First-principles data

Calculations on antimony substituting for tellurium in CuZn2AlTe4 in Pnma with the study of a defect (r²SCAN+rVV10, along one configuration coordinate) yield a total Huang-Rhys (HR) factor of the defect centre of 6.8.